First-principles data

Calculations on a C atom (in a molecule with no bond to the surface; bonded to O and 2 C; one of 2 alike) of intact adsorbed hexafluoroacetylacetone (enol) on α-cristobalite SiO2(101) with 4.9 Q³ silanols/nm² (0.61 nm⁻² coverage) with r2SCAN on r2SCAN+rVV10 geometries yield a Bader charge of C (ground state) of 0.59 e and a range of the initial-state C 1s shifts over the like atoms (highest less lowest) of 0.08 eV.